First-principles data

Y₅N [No. 166] | PET-OMAD-S (machine-learned potential) (remark: without LO-TO splitting) | ω_max(Γ): 384 1/cm
Rh3NiGa2 [P-3m1], (11-20) surface, 8.4 Å film | r2SCAN+rVV10 | electronic density of states near the Fermi level (within about 0.2 eV): 0.549 states/eV per atom | near-E_F spin polarization: -42.04 % | maximum site-projected spin moment: 1.044 μB
AcHO₂ [No. 11], (100) surface plane, slab thickness = 17.3 Å | r²SCAN | IP: 4.62 eV
Ag₂ZnAsSe₃S [No. 1] | PET-MAD-S 1.6 (machine-learned potential) | modulus of rigidity (Hill average): 9.64 GPa | polycrystalline Young's modulus (Hill): 27.16 GPa | maximum zone-centre phonon frequency ω_max of the modelled cell: 275.4 1/cm | formation energy referenced to the I4̄ phases of Ag₂ZnAsS₄ and Ag₂ZnAsSe₄: 1.847 meV atom⁻¹ | VRH Poisson's ratio: 0.409 | longitudinal wave velocity of the polycrystalline aggregate: 3.462 km s⁻¹
K2LiGaF6 [Fm-3m], Zn substituting for Ga, 1 in 4 | PBEsol+D3(BJ) | total spin magnetic moment of the cell: 1 μB | maximum site-projected spin moment: 0.238 μB
La₂PtPd₃Al₄ [No. 115], Ni_Al (site 2 of 3), 1 in every 16 substituted | HISS | electronic density of states near the Fermi level (within about 0.4 eV): 0.560 states/eV per atom
SrPt₂In₃ [No. 63], (110) surface plane, slab thickness = 13.5 Å | HSE | electronic density of states near the Fermi level (within about 0.2 eV): 0.413 states/eV per atom
Ba₂IrPtGe [No. 129], neutral V_Ir, 30 atoms/cell | rev-vdW-DF2 | electronic density of states near the Fermi level (within about 0.4 eV): 0.442 states/eV per atom
Ir₅RhPt₂Al₈ [No. 69] | r2SCAN+SOC (remark: doubtful: it includes the strain energy of another functional's geometry) | formation energy referenced to the Pmmm phases of Rh₃PtAl₄ and Ir₃PtAl₄: 0.789 meV atom⁻¹
Ta2NbRu2Cu [P4mm], (110) surface, 6.4 Å film | r²SCAN | electronic density of states near the Fermi level (within about 0.2 eV): 0.605 states/eV per atom
LaCu2P2 [I4/mmm] | PET-MAD-S 1.6 (machine-learned potential) (remark: without LO-TO splitting) | ω_max(Γ): 281 1/cm
Sn2SeS [Pm] | DFT-LDA (remark: doubtful: it includes the strain energy of another functional's geometry) | formation energy referenced to the Cmcm phases of SnSe and SnS: 8.636 meV atom⁻¹
ZnIn₂GeO₆ [No. 12], neutral V_Zn, 40-atom simulation cell, with respect to the elemental phases | r2SCAN+SOC | E_f: 5.74 eV
CsCl-type DyCd | LDA+U | electronic density of states near the Fermi level (within about 0.2 eV): 4.799 states/eV per atom | ⟨v_F⟩: 0.860 10⁵ m/s | near-E_F spin polarization: -78.39 % | maximum site-projected spin moment: 4.656 μB
Sr₂MgS₃ [No. 164] | HSE | calculated min. direct gap: 4.101 eV | harmonic average of the effective mass of holes over crystal directions: 0.514 m_e
TiAl3-type Pd3In [I4/mmm], Al substituting for In, 1 in 8 | r²SCAN | substitution energy: -0.39 eV